First-principles data

Compound, Symmetry, Method, Result
Y₅Te₄S, I4/mmm, r2SCAN+rVV10, main component Vzz of the EFG tensor at S -4.89 ×10²¹ V/m²; S quadrupolar asymmetry parameter ηQ 0.00; modulus of the sulfur nuclear quadrupole coupling e²Qq/h 8.21 MHz; highest S NQR frequency 4.11 MHz
Ca₂Au₃Zn₄In, P4̄m2, r2SCAN, B0 75 GPa